Computed values

According to PET-OMat-S (machine-learned potential), NbTiCN (#123) (remark: without LO-TO splitting) has a highest phonon wavenumber at q = 0 (without LO–TO splitting) of 574 cm-1.

At the SevenNet-l3i5+D3(BJ) (machine-learned potential) level, Zn2PBr (#156) (remark: without LO-TO splitting) shows a highest phonon wavenumber at q = 0 (without LO–TO splitting) of 348 cm-1.